Computed values

When a lead-for-silver substitution (site 2 of 4) in orthorhombic intermetallic AgAl (space group Fmm2, No. 42) (site fraction 1/12) is calculated with GGA-PBEsol (remark: doubtful: it relaxed to a cell whose proportions differ from the given one's by over 8%), the density of states within about 0.4 eV of the Fermi energy is 0.371 states/eV per atom.

We ran HSE12s on a (110)-oriented tetragonal intermetallic TaPt surface (space group P4/nmm, No. 129) (slab thickness = 7.1 Å) and found that its E_vac − E_F is 4.71 eV.

When InGa5N2As4 (space group Pm) is calculated with r²SCAN, the cell length a is 6.586 angstrom, the length of lattice vector b is 3.765 angstrom and the unit-cell parameter c is 9.325 angstrom.

We ran MACE-MPA-0 (machine-learned potential) on trigonal Rb₂KTa₂NbO₉ (space group P3m1, No. 156) and found that its atomic volume is 13.7 Å^3/atom.

We ran r²SCAN on a gallium-for-gold substitution in tetragonal Sr₂Pt₃AuSi₄ (strontium platinum gold silicide) (space group P4̄m2, No. 115) (site fraction 1/4) and found that its density of states within about 0.4 eV of the Fermi energy is 0.382 states/eV per atom.

When monoclinic AgGaOS (space group P2₁/c, No. 14) is calculated with GGA-PBEsol (remark: without LO-TO splitting), the highest optical phonon frequency at Γ is 762 cm-1.

We ran r²SCAN+SOC on a (112̄0)-oriented rhombohedral LaYAsSb surface (space group R3m, No. 160) (slab thickness = 6.5 Å) (remark: doubtful: the gap is so narrow that the bands may be crossed or inverted) and found that its computed smallest valence-to-conduction band gap at the same k-point is 0.178 eV.

We ran HSE on tetragonal intermetallic Mg₅RhAg (space group P4/mmm, No. 123) and found that its density of states within about 0.4 eV of the Fermi energy is 0.341 states/eV per atom.

When tetragonal BeCu₂GeSe₄ (space group I4̄2m, No. 121) is calculated with r²SCAN, the density of states within about 0.4 eV of the Fermi energy is 0.120 states/eV per atom.

We ran LAK on a neutral N interstitial in SrMg8Zn4 (space group I4/mmm) (52-atom cell, from the pure elements) (remark: doubtful: it includes the strain energy of another functional's geometry) and found that its formation energy is -1.42 eV.

When a sulfur-for-oxygen substitution in rhombohedral Ba₂SrRuO₆ (barium strontium ruthenium oxide) (space group R3̄, No. 148) (site fraction 1/18) is calculated with HSE (remark: not the ground state), the substitution energy is 1.89 eV.

We ran mBEEF on a (110)-oriented tetragonal Zn₂PAt surface (space group I4̄2d, No. 122) (slab thickness = 6.3 Å) and found that its E_vac − E_CBM is 3.87 eV.